- trigonal B3AlN4 (space group P3m1, #156): PBEsol average volume per atom 7.0 Å^3/atom
- monoclinic Li4SiGeO6 (space group Cm, #8): PBEsol ρ 3.040 g cm⁻³, mean nearest-neighbour distance 1.756 Å, cell length a 5.423 Å, length of lattice vector b 9.496 Å, c lattice constant 4.762 Å, lattice angle β of the conventional cell 90.17 degrees
- monoclinic ordered Ga1.5Al0.5O3 (space group Cm, #8), neutral O vacancy (site 5 of 6), supercell of 30 atoms: PBEsol average outward relaxation of the first-neighbor shell around the defect -0.115 Å, largest displacement of a host atom 0.392 Å
- zinc blende FeN, (1 1 0) slab, 9.0 Å thin film: revPBE (remark: doubtful) electronic DOS in a window of about ±0.2 eV centered on the Fermi energy 0.685 states/eV per atom
- orthorhombic ordered Sc0.5In0.5N (space group Pmmn, #59), (0 1 0) slab, 6.9 Å thin film: r2SCAN conduction band minimum below the vacuum level 2.59 eV
- monoclinic Al3GaB2As6 (space group Cm, #8): PBE mean nearest-neighbour (NN) separation for arsenic 2.198 Å
- C, substitutional P in a sheet, 1 of 32 replaced: PBEsol cell length a 2.474 Å, thickness t measured between outermost atomic centres 1.260 Å, mean dopant-site bond length (CN = 3) 1.752 Å, change in the in-plane area per atom 1.042 %
- WO3 (space group P4/nmm), neutral H interstitial, 32-atom cell: HSE06@PBE computed largest energy gap near the Fermi level 1.699 eV, computed gap between the highest occupied and lowest unoccupied levels 1.699 eV, net magnetic moment of the simulation cell (spin only) 1 μ_B, maximum atom-resolved spin moment 0.261 μ_B; vs measured: undoped WO3 (P21/c): band gap = 2.7 eV